We ran RPBE at r2SCAN's lattice on B substituting for Be in bromellite (beryllium monoxide) (Cs geometry, charge q = -1) and found that its mean distance from B to 3 O neighbours (for the defect's B) is 1.542 Å.